## gaseous CuCl(NCMe), name: (acetonitrile)chlorocopper
ωB97M-V//ωB97X-D3(BJ) results
remark: not checked against measurements
adiabatic electron affinity: 0.41 eV
anion vertical detachment energy: 1.54 eV

## gaseous CH2tBu, name: neopentyl radical
PBE0-D3(BJ)//ωB97X-D3(BJ) results
remark: this method's mean absolute error is over its lab check's limit
adiabatic electron affinity: -0.04 eV

## gaseous Mo(NtBu)Me2, name: (tert-butylimido)dimethylmolybdenum
PBE0-D3(BJ)//ωB97X-D3(BJ) results
remark: not checked against measurements; a ground state's spin is unsure
adiabatic electron affinity: 0.61 eV
anion vertical detachment energy: 0.59 eV

## gaseous TeCl2, name: tellurium dichloride
ωB97M-V//ωB97X-D3(BJ) results
adiabatic electron affinity: 2.68 eV

## gaseous GeMe3(StBu), name: (tert-butanethiolato)trimethylgermane
PBE0-D3(BJ)//ωB97X-D3(BJ) results
remark: not checked against measurements; the ion is at best metastable
adiabatic electron affinity: -0.58 eV
anion vertical detachment energy: 1.14 eV

## gaseous ZrF3(SMe2), name: (dimethyl sulfide)trifluorozirconium
ωB97M-V//ωB97X-D3(BJ) results
remark: not checked against measurements; a ground state's spin is unsure
adiabatic electron affinity: 0.47 eV

## gaseous BiPh3, name: triphenylbismuth
B2GP-PLYP-D3(BJ)//ωB97X-D3(BJ) results
remark: not checked against measurements; the ion is at best metastable
adiabatic electron affinity: -0.07 eV
anion vertical detachment energy: 0.63 eV

## gaseous Zr(NEtMe)4, name: tetrakis(ethylmethylamido)zirconium (TEMAZ)
B2GP-PLYP-D3(BJ)//ωB97X-D3(BJ) results
remark: not checked against measurements; more diffuse functions might bind the anion more; the ion is at best metastable
adiabatic electron affinity: -0.50 eV
anion vertical detachment energy: 0.02 eV

## gaseous SeH, name: selenium monohydride
B2GP-PLYP-D3(BJ)//ωB97X-D3(BJ) results
adiabatic electron affinity: 2.06 eV

## gaseous BMe2Br, name: bromodimethylborane
ωB97M-V//ωB97X-D3(BJ) results
remark: not checked against measurements; the ion is at best metastable
adiabatic electron affinity: -0.30 eV
anion vertical detachment energy: 0.58 eV

## gaseous TaCl3(OPh), name: trichloro(phenoxo)tantalum
ωB97M-V//ωB97X-D3(BJ) results
remark: not checked against measurements; spin-contaminated
adiabatic electron affinity: 1.86 eV

## gaseous TeCl4, name: tellurium tetrachloride
r2SCAN-D4//ωB97X-D3(BJ) results
remark: this method's mean absolute error is over its lab check's limit
adiabatic electron affinity: 3.46 eV